- W4Mn (#87), (100) slab, 6.9 Å film: SevenNet-0 (machine-learned potential) surface energy per unit area 3.85 J m-2
- Li3Hg2In3Se6S2 (#1): PBEsol incompressibility 38 GPa
- Sc2NbSi2 (#127): r2SCAN average DOS within approximately ±0.4 eV of the Fermi level 0.756 states/eV per atom
- Hf2Ta3VC6 (#12), neutral interstitial boron, 36-atom cell, from the pure elements: r2SCAN+rVV10+SOC (remark: doubtful: it includes the strain energy of another functional's geometry) formation energy E_f 2.43 eV
- Sc5Se4 (#87), substitutional bromine impurity at the selenium site, 1 in 12: HSE06 average DOS within approximately ±0.4 eV of the Fermi level 0.614 states/eV per atom
- UCuGe (#187): PBEsol ΔH_f -0.01 eV/atom
- L21 MnCo2Ge, substitutional molybdenum impurity at the germanium site, 1 in 8: r2SCAN average DOS within approximately ±0.4 eV of the Fermi level 0.331 states/eV per atom, electron spin polarization in an energy window around E_F 65.74 %, total spin moment m_s of the cell 42 μB, maximum local spin moment 3.392 μB
- Sc6InS4 (#11): HSE06 average DOS within approximately ±0.4 eV of the Fermi level 0.427 states/eV per atom